r2SCAN gives the (11-20) surface of hcp Hf [P63/mmc] (4.8 Å film) an electronic density of states near the Fermi level (within about 0.2 eV) of 0.838 states/eV per atom.
PBE predicts that Au3AgIn [P3m1] has an electronic density of states near the Fermi level (within about 0.2 eV) of 0.333 states/eV per atom.
revPBE predicts that Heusler MnCo2Si (110) (7.8 Å thick) has an electronic density of states near the Fermi level (within about 0.2 eV) of 0.654 states/eV per atom, a DOS spin polarization near E_F of 19.01 % and a maximum site-projected spin moment of 3.158 μ_B.
r2SCAN gives TaW (100) [Cmmm] (11.1 Å thick) an electronic density of states near the Fermi level (within about 0.2 eV) of 1.021 states/eV per atom.
PBE gives CoFe [Cmmm] an electronic density of states near the Fermi level (within about 0.2 eV) of 0.925 states/eV per atom, a DOS spin polarization near E_F of -66.31 % and a maximum site-projected spin moment of 2.514 μ_B. As measured, CoFe (Pm-3m) has an ordered moment of 2.8 μB (for Fe, ordered alloy, approximate, neutron diffraction and magnetization).
WC gives CdI2-type PdTe2 (10-10) (17.7 Å thick) an electronic density of states near the Fermi level (within about 0.2 eV) of 0.436 states/eV per atom.
LDA predicts that Ni3In2Bi2 (001) [C2/m] (15.4 Å thick) has an electronic density of states near the Fermi level (within about 0.2 eV) of 0.593 states/eV per atom.
rSCAN predicts that a freestanding sheet of 2H-NbS2 (4 layers thick) has an electronic density of states near the Fermi level (within about 0.2 eV) of 0.838 states/eV per atom.
PBEsol predicts that fcc Ru (111) (4.3 Å thick) has an electronic density of states near the Fermi level (within about 0.2 eV) of 1.420 states/eV per atom.
PBE+D3(BJ) predicts that a freestanding sheet of VS2 [R-3m] (2 layers thick) has an electronic density of states near the Fermi level (within about 0.2 eV) of 0.729 states/eV per atom.
LDA predicts that Fe2AsI [P4mm] has an electronic density of states near the Fermi level (within about 0.2 eV) of 0.621 states/eV per atom, an average Fermi velocity of 2.980 10⁵ m/s, a DOS spin polarization near E_F of -10.06 % and a maximum site-projected spin moment of 2.187 μ_B.
PBEsol predicts that AuCu3-type YIn3 (111) [Pm-3m] (5.3 Å thick) has an electronic density of states near the Fermi level (within about 0.2 eV) of 0.778 states/eV per atom.